First-principles data

Ir8Ni3 (C2/m)
functional: PET-OMat-S (machine-learned potential)
formation enthalpy: 0.00 eV atom⁻¹

Ta-Ru compound TaRu (Cmcm)
functional: r²SCAN+rVV10
remark: doubtful: it includes the strain energy of another functional's geometry
formation enthalpy: -0.26 eV atom⁻¹

cerium tungsten oxide (CeWO₄) (C2/c)
functional: GGA-PBEsol
formation enthalpy: -2.66 eV atom⁻¹

Pb2Lu2O5 (P4/mmm)
functional: SOGGA
formation enthalpy: -2.18 eV atom⁻¹

Cr2Os (Fd-3m)
functional: PET-OMat-S (machine-learned potential)
formation enthalpy: 0.00 eV atom⁻¹

Ag2AlInSTe3 (P1)
functional: MACE-MPA-0 (machine-learned potential)
formation enthalpy: -0.40 eV atom⁻¹

calcium nickel antimonide (CaNi₂Sb₂) (I4/mmm)
functional: BEEF-vdW
formation enthalpy: -0.45 eV atom⁻¹

Sc3CoSn3Ge2 (P-62m)
functional: GGA-PBEsol
formation enthalpy: -0.51 eV atom⁻¹

Al₂BN₂Sb (P3m1)
functional: r2SCAN meta-GGA
remark: doubtful: it includes the strain energy of another functional's geometry
formation enthalpy: -0.56 eV atom⁻¹

Mo4Ir3Ni3 (P3m1)
functional: MACE-MPA-0 (machine-learned potential)
formation enthalpy: 0.08 eV atom⁻¹

Mn4NiIn5 (P4/mmm)
functional: r2SCAN meta-GGA
formation enthalpy: -0.03 eV atom⁻¹

magnesium zinc molybdenum phosphide (MgZnMo₂P₄) (P-3m1)
functional: r2SCAN meta-GGA
formation enthalpy: -0.47 eV atom⁻¹